{"compound": "SrMgCu2Zn2", "space_group": "P-3m1", "method": "r²SCAN", "mean Bader charge (Sr) [e]": 1.38, "mean Bader charge (Mg) [e]": 1.56, "mean Bader charge (Cu) [e]": -0.87, "mean Bader charge (Zn) [e]": -0.59}
{"compound": "SrCaPdGa", "space_group": "Amm2", "method": "r²SCAN", "mean Bader charge (Sr) [e]": 1.29, "mean Bader charge (Ca) [e]": 1.32, "mean Bader charge (Pd) [e]": -1.59, "mean Bader charge (Ga) [e]": -1.02}
{"compound": "RbCdCl3", "space_group": "Pnma", "method": "r2SCAN+rVV10", "mean Bader charge (Rb) [e]": 0.86, "mean Bader charge (Cd) [e]": 1.21, "mean Bader charge (Cl) [e]": -0.69}
{"compound": "Nb₁₂InAl₃", "space_group": "Pmmm", "method": "r²SCAN", "mean Bader charge (Nb) [e]": 0.11, "mean Bader charge (In) [e]": -0.86, "mean Bader charge (Al) [e]": -0.16}
{"compound": "Li₄NH (lithium nitride hydride)", "space_group": "I4₁/a", "method": "r²SCAN", "mean Bader charge (Li) [e]": 0.85, "mean Bader charge (N) [e]": -2.47, "mean Bader charge (H) [e]": -0.93}
{"compound": "BiSbS₃", "space_group": "Pnma", "method": "r2SCAN+rVV10", "mean Bader charge (Bi) [e]": 1.35, "mean Bader charge (Sb) [e]": 1.28, "mean Bader charge (S) [e]": -0.88}
{"compound": "La₄NiPt₂", "space_group": "C2/m", "method": "r²SCAN", "mean Bader charge (La) [e]": 1.15, "mean Bader charge (Ni) [e]": -0.99, "mean Bader charge (Pt) [e]": -1.80}
{"compound": "CsK₂PuBr₆", "space_group": "P2₁/c", "method": "r2SCAN+U", "mean Bader charge (Cs) [e]": 0.85, "mean Bader charge (K) [e]": 0.87, "mean Bader charge (Pu) [e]": 1.96, "mean Bader charge (Br) [e]": -0.76}
{"compound": "La₆AsSe₃S₂", "space_group": "C2/m", "method": "r2SCAN+rVV10", "mean Bader charge (La) [e]": 1.57, "mean Bader charge (As) [e]": -1.81, "mean Bader charge (Se) [e]": -1.47, "mean Bader charge (S) [e]": -1.60}
{"compound": "La₅Y₂In", "space_group": "Fmm2", "method": "r²SCAN", "mean Bader charge (La) [e]": 0.17, "mean Bader charge (Y) [e]": 0.49, "mean Bader charge (In) [e]": -1.81}
{"compound": "LaSb3O9", "space_group": "Cmcm", "method": "r²SCAN", "mean Bader charge (La) [e]": 2.32, "mean Bader charge (Sb) [e]": 3.11, "mean Bader charge (O) [e]": -1.30}
{"compound": "Ca₂MgScS₄", "space_group": "P2/m", "method": "r²SCAN", "mean Bader charge (Ca) [e]": 1.45, "mean Bader charge (Mg) [e]": 1.71, "mean Bader charge (Sc) [e]": 1.73, "mean Bader charge (S) [e]": -1.59}
{"compound": "Cs₂SnTe₄", "space_group": "Pnma", "method": "r2SCAN+rVV10", "mean Bader charge (Cs) [e]": 0.77, "mean Bader charge (Sn) [e]": 0.72, "mean Bader charge (Te) [e]": -0.57}
{"compound": "Ag₄SbTe", "space_group": "P4/mmm", "method": "r²SCAN", "mean Bader charge (Ag) [e]": 0.10, "mean Bader charge (Sb) [e]": -0.02, "mean Bader charge (Te) [e]": -0.39}
{"compound": "MgZr₂Pd₃", "space_group": "P4/mmm", "method": "r²SCAN", "mean Bader charge (Mg) [e]": 1.56, "mean Bader charge (Zr) [e]": 1.57, "mean Bader charge (Pd) [e]": -1.57}
{"compound": "La5Zn2Sn5", "space_group": "C2/m", "method": "r²SCAN", "mean Bader charge (La) [e]": 1.38, "mean Bader charge (Zn) [e]": -0.41, "mean Bader charge (Sn) [e]": -1.22}
{"compound": "Ba₂YInTe₅", "space_group": "Cmc2₁", "method": "r2SCAN+rVV10", "mean Bader charge (Ba) [e]": 1.42, "mean Bader charge (Y) [e]": 1.87, "mean Bader charge (In) [e]": 0.79, "mean Bader charge (Te) [e]": -1.10}
{"compound": "TaMo₆", "space_group": "I4/mmm", "method": "r²SCAN", "mean Bader charge (Ta) [e]": 0.61, "mean Bader charge (Mo) [e]": -0.10}
{"compound": "MnNi2Zn", "space_group": "Fm-3m", "method": "r²SCAN", "mean Bader charge (Mn) [e]": 0.62, "mean Bader charge (Ni) [e]": -0.39, "mean Bader charge (Zn) [e]": 0.16}
{"compound": "SrZrPt₂Ga₂", "space_group": "P3̄m1", "method": "r²SCAN", "mean Bader charge (Sr) [e]": 1.43, "mean Bader charge (Zr) [e]": 1.76, "mean Bader charge (Pt) [e]": -1.65, "mean Bader charge (Ga) [e]": 0.06}
{"compound": "Sc4AlSnN", "space_group": "Cmcm", "method": "r²SCAN", "mean Bader charge (Sc) [e]": 1.50, "mean Bader charge (Al) [e]": -1.96, "mean Bader charge (Sn) [e]": -2.05, "mean Bader charge (N) [e]": -1.99}
{"compound": "Rb₂UO₂Se₂", "space_group": "C2/m", "method": "r2SCAN+rVV10", "mean Bader charge (Rb) [e]": 0.84, "mean Bader charge (U) [e]": 2.57, "mean Bader charge (O) [e]": -1.03, "mean Bader charge (Se) [e]": -1.09}
{"compound": "InAsSe₃S", "space_group": "P1", "method": "r2SCAN+rVV10", "mean Bader charge (In) [e]": 1.17, "mean Bader charge (As) [e]": 0.76, "mean Bader charge (Se) [e]": -0.43, "mean Bader charge (S) [e]": -0.65}
{"compound": "MnPd9Al2", "space_group": "P4/mmm", "method": "r²SCAN", "mean Bader charge (Mn) [e]": 0.97, "mean Bader charge (Pd) [e]": -0.50, "mean Bader charge (Al) [e]": 1.76}
{"compound": "Sb₂SeBr", "space_group": "R3̄m", "method": "r2SCAN+rVV10", "mean Bader charge (Sb) [e]": 0.58, "mean Bader charge (Se) [e]": -0.63, "mean Bader charge (Br) [e]": -0.53}
{"compound": "CsHg3Br7", "space_group": "C2/m", "method": "r2SCAN+rVV10", "mean Bader charge (Cs) [e]": 0.85, "mean Bader charge (Hg) [e]": 0.72, "mean Bader charge (Br) [e]": -0.43}
{"compound": "Sr₂HoRuO₆", "space_group": "P2₁/c", "method": "r²SCAN", "mean Bader charge (Sr) [e]": 1.62, "mean Bader charge (Ho) [e]": 2.14, "mean Bader charge (Ru) [e]": 2.15, "mean Bader charge (O) [e]": -1.26}
{"compound": "CrTiF6", "space_group": "P-1", "method": "r2SCAN+U", "mean Bader charge (Cr) [e]": 2.10, "mean Bader charge (Ti) [e]": 2.26, "mean Bader charge (F) [e]": -0.73}
{"compound": "Ti₂Se₃", "space_group": "R3̄", "method": "r²SCAN", "mean Bader charge (Ti) [e]": 1.57, "mean Bader charge (Se) [e]": -1.05}
{"compound": "LaNiIr", "space_group": "C2/m", "method": "r²SCAN", "mean Bader charge (La) [e]": 1.38, "mean Bader charge (Ni) [e]": -0.35, "mean Bader charge (Ir) [e]": -1.02}
{"compound": "YAg₂Ga₂", "space_group": "I4/mmm", "method": "r²SCAN", "mean Bader charge (Y) [e]": 1.72, "mean Bader charge (Ag) [e]": -0.51, "mean Bader charge (Ga) [e]": -0.35}
{"compound": "Ca3BiP", "space_group": "Pmmn", "method": "r2SCAN+rVV10", "mean Bader charge (Ca) [e]": 1.39, "mean Bader charge (Bi) [e]": -2.03, "mean Bader charge (P) [e]": -2.13}